First-principles data

* tetragonal copper zinc tin oxide Cu2ZnSnO4 in No. 99, at 3 GPa: r2SCAN+D3(BJ) density of electronic states g(E) within roughly 0.2 eV on either side of the Fermi level 0.266 states/eV per atom
* orthorhombic ordered Hf0.5Ti0.5Ge in No. 51, -1.2% uniaxial strain along [001]: TPSS density of electronic states g(E) within roughly 0.2 eV on either side of the Fermi level 0.478 states/eV per atom
* rock-salt ScN in Fm-3m: WC density of electronic states g(E) within roughly 0.2 eV on either side of the Fermi level 0.029 states/eV per atom, VRH shear modulus G 168.0 GPa, isotropic Young's modulus in the Voigt–Reuss–Hill (VRH) scheme 398.9 GPa, single-crystal elastic constant C11 428.3 GPa, single-crystal elastic constant C12 105.1 GPa, single-crystal elastic constant C44 172.4 GPa
* cubic intermetallic In2NiAg in No. 216: r2SCAN density of electronic states g(E) within roughly 0.2 eV on either side of the Fermi level 0.321 states/eV per atom, mean magnitude of the group velocity on the Fermi surface 8.659 10⁵ m/s
* PdCuPtSn in F-43m, on the lattice of AgCuPtSn: rSCAN density of electronic states g(E) within roughly 0.2 eV on either side of the Fermi level 0.406 states/eV per atom, mean magnitude of the group velocity on the Fermi surface 8.737 10⁵ m/s
* rhombohedral zirconium oxide Zr3O in No. 167: PBEsol (remark: doubtful) density of electronic states g(E) within roughly 0.2 eV on either side of the Fermi level 0.448 states/eV per atom
* bcc ruthenium metal: r2SCAN+rVV10 density of electronic states g(E) within roughly 0.2 eV on either side of the Fermi level 1.776 states/eV per atom, E − E_hcp 659.2 meV atom⁻¹
* SnReSe4 in P-6m2, on the lattice of SnReS4: PBEsol density of electronic states g(E) within roughly 0.2 eV on either side of the Fermi level 0.680 states/eV per atom
* trigonal intermetallic NiPd in No. 164, -1.5% uniaxial strain along [11-20], other dimensions held: PBE density of electronic states g(E) within roughly 0.2 eV on either side of the Fermi level 1.655 states/eV per atom, near-E_F spin polarization -56.91 %, highest spin moment of any atom 0.753 Bohr magnetons, total energy per atom referenced to zero strain 2.791 meV atom⁻¹, uniaxial stress σ (positive in tension) -4.610 GPa
* cubic intermetallic MgGa3 in No. 221: rev-vdW-DF2 density of electronic states g(E) within roughly 0.2 eV on either side of the Fermi level 0.357 states/eV per atom, mean magnitude of the group velocity on the Fermi surface 12.11 10⁵ m/s, VRH shear modulus G 11.61 GPa, isotropic Young's modulus in the Voigt–Reuss–Hill (VRH) scheme 32.28 GPa, single-crystal elastic constant C11 64.21 GPa, single-crystal elastic constant C12 41.39 GPa
* ZrZnP in P-62m, +2.4% uniaxial strain along [0001]: SCAN density of electronic states g(E) within roughly 0.2 eV on either side of the Fermi level 0.515 states/eV per atom
* tetragonal indium lithium oxide InLiO in No. 123, -0.8% biaxial strain in the (110) plane: PBE+D3(BJ) density of electronic states g(E) within roughly 0.2 eV on either side of the Fermi level 0.137 states/eV per atom
* NbSiC2 in R3m: LDA (VWN) density of electronic states g(E) within roughly 0.2 eV on either side of the Fermi level 0.468 states/eV per atom, mean magnitude of the group velocity on the Fermi surface 3.366 10⁵ m/s
* tetragonal strontium titanium niobium oxide Sr2TiNbO6 in No. 123, +0.8% uniaxial strain along [110]: LAK density of electronic states g(E) within roughly 0.2 eV on either side of the Fermi level 0.205 states/eV per atom
* tetragonal intermetallic FePdCo2 in No. 139, -2.4% biaxial strain in the (001) plane: LDA density of electronic states g(E) within roughly 0.2 eV on either side of the Fermi level 1.074 states/eV per atom, mean magnitude of the group velocity on the Fermi surface 2.921 10⁵ m/s, near-E_F spin polarization -66.97 %, highest spin moment of any atom 2.657 Bohr magnetons
* monoclinic PdNi3GeSi3 in No. 6, -1.5% biaxial strain in the (100) plane: PW91 density of electronic states g(E) within roughly 0.2 eV on either side of the Fermi level 0.269 states/eV per atom